Computed values

crystal; case; functional; remark; reverse activation energy relative to the adsorbed products [eV]
a-SiO2 surface with OH coverage of 4.1 nm⁻²; etch step (*O)3SiF + HCl(g) + NH3(g) → (*O)2SiClF + *OH + NH3(g) (HCl breaking the Si-O back bond, with NH3 as the proton's relay), reacting Si: initial d(Si-F) = 1.58 Å, d(Si-O) = 1.60, 1.61, 1.63 Å, 1.63 Å bond broken, 1.45 nm² supercell; r²SCAN+rVV10; "this method missed its lab check on barriers; a higher saddle may lie on the way; one patch of a glass that a learned potential made; one site of one small amorphous model; the reference surface relaxed to a lower form; the saddle covers only a later part of the step; the saddle covers only part of the step; the surface is metastable, as it has a lower form"; 1.47